First-principles data

| crystal | space group | case | method | remark | result |
|---|---|---|---|---|---|
| TiNbMoRu4Ag | P4/mmm | 1 + 1 superlattice | r2SCAN | - | volume per atom 15 Å3/atom |
| MgZnC | P4/nmm, No. 129 | superlattice period 3 + 3 | PBEsol | - | theoretical band gap E$_{g}$ 0.3 eV |
| O1-LiTiS$_{2}$ | - | - | LDA | - | D(E) averaged from about 0.4 eV below to about 0.4 eV above E$_{F}$ 0.502 states/eV per atom |
| V$_{2}$SnSb | Pmmm, No. 47 | superlattice period 1 + 1 | PBEsol | - | volume per atom 19 Å3/atom |
| CaMgGeSiN$_{4}$ | I-4, No. 82 | superlattice period 1 + 1 | optPBE-vdW | - | theoretical band gap E$_{g}$ 2.9 eV |
| Cr$_{2}$As | Fm-3m, No. 225 | - | PBEsol+DMFT | not the ground state | long-time d-shell moment in the paramagnet (maximum over sites) 2.773 Bohr magnetons; maximum instantaneous local moment of a d shell 3.220 Bohr magnetons |
| Ba$_{2}$ZnHgO$_{4}$ | P2$_{1}$/m, No. 11 | superlattice period 2 + 2 | r2SCAN | doubtful: two programs disagree under PBEsol | average distance from Hg to its 2 nearest neighbors 1.981 Å |
| C11b Cr$_{2}$Al | - | - | HSE06 | - | elastic stiffness c44 135.7 GPa; VRH Poisson's ratio 0.231; polycrystalline longitudinal sound velocity 8.055 km/s; speed of sound (shear waves, polycrystal) 4.761 km/s; Debye temperature derived from elastic moduli 682.4 K |
| CaMg$_{2}$Se$_{3}$ | P-3m1, No. 164 | - | HSE06 | - | volume per atom 22 Å3/atom |
| CuInSeS | Pmm2 | 3 + 3 superlattice | r2SCAN | - | average distance from Se to its 4 nearest neighbors 2.514 Å |
| VWC$_{2}$ | Imm2, No. 44 | - | r²SCAN-L | doubtful: it includes the strain energy of another functional's geometry | formation enthalpy -0.2 eV atom⁻¹ |
| VMoC$_{2}$ | P3m1, No. 156 | superlattice period 2 + 2 | PBEsol | - | formation enthalpy -0.2 eV atom⁻¹ |